Computed values

titanium vanadium tantalum silicide TiV2TaSi4 (Pmm2) | GGA-PBEsol | enthalpy of formation -0.43 eV atom⁻¹
CsKPdCl4 (Pmmm) | r²SCAN | enthalpy of formation -1.64 eV atom⁻¹
Pd-Au-Ag-Sn compound PdAuAgSn (I-4m2) | PET-OMat-S (machine-learned potential) (remark: doubtful: it relaxed to a cell whose proportions differ from the given one's by over 8%) | enthalpy of formation -0.22 eV atom⁻¹
GaIn2BAs4 (Pmm2) | AM05 | enthalpy of formation -0.05 eV atom⁻¹
PbSi5C4Ge2 (P3m1) | r²SCAN | enthalpy of formation 0.42 eV atom⁻¹
Pt2CuAl5 (Pm) | GGA-PBEsol | enthalpy of formation -0.52 eV atom⁻¹
SnGe3Pb6 (I-4m2) | HSE | enthalpy of formation 0.25 eV atom⁻¹
rubidium strontium lead selenide Rb2SrPb2Se4 (C2/m) | r²SCAN | enthalpy of formation -1.26 eV atom⁻¹
KYIn2I5Cl (P1) | r²SCAN | enthalpy of formation -1.43 eV atom⁻¹
Ti-Rh-Li compound TiRh2Li (P4/mmm) | MS-PBEl | enthalpy of formation -0.65 eV atom⁻¹
magnesium molybdenum nitride MgMoN2 (P6_3mc) | RPA@r2SCAN (remark: doubtful: it includes the strain energy of another functional's geometry) | enthalpy of formation -0.60 eV atom⁻¹
Nb2O3 (C2/c) | SevenNet-l3i5 (machine-learned potential) | enthalpy of formation -2.18 eV atom⁻¹
ordered HgSn0.5Si0.5Bi2 (I-4) | DFT-LDA (remark: doubtful: it includes the strain energy of another functional's geometry) | enthalpy of formation 0.20 eV atom⁻¹
barium hafnium titanium phosphide Ba3Hf2TiP6 (C2/m) | GGA-PBEsol | enthalpy of formation -1.10 eV atom⁻¹
Nb5HfC3N3 (P3m1) | DFT-LDA (remark: doubtful: it includes the strain energy of another functional's geometry) | enthalpy of formation -1.09 eV atom⁻¹
Zr2TiRh3 (P4/mmm) | GGA-PBEsol | enthalpy of formation -0.75 eV atom⁻¹
Be3Hg3Se4Te2 (P3m1) | r2SCAN+SOC | enthalpy of formation -0.39 eV atom⁻¹
barium platinum copper antimonide Ba2PtCuSb2 (P-6m2) | mBEEF | enthalpy of formation -0.98 eV atom⁻¹
Al4InN2As3 (R3m) | HSE | enthalpy of formation -0.42 eV atom⁻¹
tin cadmium selenide Sn5CdSe6 (C2/m) | HSE (remark: doubtful: it includes the strain energy of another functional's geometry) | enthalpy of formation -0.42 eV atom⁻¹
La-Au-Ag-Zn compound LaAu2AgZn2 (P-3m1) | GGA-PBEsol | enthalpy of formation -0.47 eV atom⁻¹
Ga2Fr2As2O (C2/m) | GGA-PBEsol | enthalpy of formation -0.80 eV atom⁻¹
NbAu2 (Immm) | HSE | enthalpy of formation -0.10 eV atom⁻¹
thallium zinc fluoride Tl2ZnF4 (I4/mmm) | r²SCAN | enthalpy of formation -2.23 eV atom⁻¹
LuSbO4 (C2/m) | r²SCAN | enthalpy of formation -2.48 eV atom⁻¹
V-Ir-Rh compound VIr2Rh (P4/mmm) | GGA-PBEsol | enthalpy of formation -0.47 eV atom⁻¹
potassium magnesium silver telluride KMgAgTe2 (I-4m2) | PET-OMat-S (machine-learned potential) | enthalpy of formation -0.77 eV atom⁻¹
SnCaP2O8 (C2/m) | r2SCAN+D3(BJ)-ATM | enthalpy of formation -2.58 eV atom⁻¹
sodium strontium actinium telluride NaSr2AcTe4 (P2/m) | MACE-MPA-0 (machine-learned potential) | enthalpy of formation -1.58 eV atom⁻¹
Mo-Pd compound MoPd3 (P6_3/mmc) | HSE | enthalpy of formation -0.01 eV atom⁻¹
ordered LiBeP0.5As0.5 (P4mm) | GGA-PBEsol | enthalpy of formation -0.54 eV atom⁻¹
HfZrSe2Te2 (Pm) | r²SCAN (remark: doubtful: it includes the strain energy of another functional's geometry) | enthalpy of formation -1.29 eV atom⁻¹